DFT results

compound  method  remark  log10 k_fwd (s⁻¹) at 200 °C  log10 k_fwd (s⁻¹) at 300 °C  log10 k_fwd (s⁻¹) at 400 °C  log10 of the reverse reaction rate per site in s⁻¹ at unit coverages and 300 °C  common logarithm of the reaction probability per molecule striking the surface from the gas at 300 °C
bond scission of adsorbed CH2CHCHCH2 that gives CH2CHCHCH* and H* on ruthenium (10-15)  harmonic transition-state theory on r²SCAN+rVV10//rev-vdW-DF2  the same calculation in rev-vdW-DF2 missed its lab check on barriers  3.7  5.3  6.4  5.4  0.0